Calculated properties

With MS-B86bl, we obtain for ZnGeS3 [R-3] an effective mass of electrons of 0.19 m₀.

With r2SCAN0, we obtain for Na4UO5 [I4/m] (+2.25% uniaxial strain along [001], other dimensions held) a calculated lowest direct band-gap energy E_dir of 5.118 eV.

Calculations on PdSiS2Te [C2/m] with rev-vdW-DF2 yield a formation enthalpy of -0.45 eV atom⁻¹.

Calculations on CrMn3Ni2 [Amm2] with DFT (r2SCAN) yield a V/N of 10.5 A^3/atom.

With DFT (r2SCAN), we obtain for HfFe4Cu [F-43m, cubic] an elastic constant C44 of 98.58 GPa, a maximum local spin moment of 2.550 μ_B, a Poisson's ratio ν_H in the Hill approximation of 0.278, a longitudinal acoustic velocity (polycrystalline average) of 5.199 km s⁻¹, a v_t (polycrystal) of 2.885 km s⁻¹ and an elastic Debye temperature θ_D of 403.1 K.

With DFT-PBEsol, we obtain for Sr2PbB3P3O15 [C2] (+3% uniaxial strain along [100], other dimensions held) (remark: doubtful) a hole effective mass (harmonic mean over directions) of 1.626 m₀.

With DFT (r2SCAN), we obtain for Mg2Pb2SnSe5 [I4/mmm, tetragonal] a unit-cell parameter a of 4.208 Å, a unit-cell parameter c of 29.32 Å, a ρ of 6.245 g/cm3, a nearest-neighbor distance averaged over all atoms of 2.777 Å, a shortest Sn–neighbor distance in the first coordination shell of 2.857 Å and a maximum first-shell Sn–neighbour separation r_max of 2.976 Å.

Calculations on MgCu2GeSe4 [I-4, tetragonal] with hybrid DFT (HSE06) yield a calculated lowest direct band-gap energy E_dir of 1.467 eV and a median photon energy of the optical transitions of 5.751 eV.

With DFT-PBEsol, we obtain for Tl3BiTe4 [I4/mmm, tetragonal] (remark: doubtful: the average over energy may be far from the value at the Fermi level itself, and can even change the other way) a DOS near E_F (about ±0.2 eV) of 0.511 states/eV per atom.

With MS-B86bl, we obtain for GdNbO4 [C2/c, monoclinic] a net spin moment of 1.17 μB per atom.

With SevenNet-0 (machine-learned potential), we obtain for ScPt2Ga7 [I4/mmm] a V/N of 17.9 A^3/atom.

Calculations on CuAu-ordered InGaSb2 with DFT (r2SCAN) yield a unit-cell parameter a of 4.480 Å, a unit-cell parameter c of 6.375 Å, a ρ of 5.555 g/cm3 and a nearest-neighbor distance averaged over all atoms of 2.719 Å.